cubic perovskite KMgF3
functional: r2SCAN+rVV10
magnetic moment per atom: 0.0 μB/atom

ZnCo2O4 (Fd-3m)
functional: r²SCAN
magnetic moment per atom: 0.0 μB/atom

IrTaO4 (I41md)
functional: r²SCAN
magnetic moment per atom: 0.0 μB/atom

Ho2MgSe4 (Fd-3m)
functional: r2SCAN+rVV10
remark: 4f moments left out
magnetic moment per atom: 0.0 μB/atom

CsIr2P2 (#139)
functional: r2SCAN+rVV10
magnetic moment per atom: 0.0 μB/atom

Zr2ReNi (#225)
functional: r2SCAN+rVV10
magnetic moment per atom: 0.0 μB/atom

CsBa4Pt5 (Cmcm)
functional: PBE
magnetic moment per atom: 0.0 μB/atom

CaLaPdGa (#38)
functional: r²SCAN
magnetic moment per atom: 0.0 μB/atom

BaGdPt2 (#59)
functional: r²SCAN
remark: the magnetic order is undecided
magnetic moment per atom: 1.8 μB/atom

GaAlO3 (#33)
functional: r²SCAN
magnetic moment per atom: 0.0 μB/atom

GaRhCl6 (P4332)
functional: r²SCAN
magnetic moment per atom: 0.0 μB/atom

NiSbS (P213)
functional: r2SCAN+rVV10
magnetic moment per atom: 0.0 μB/atom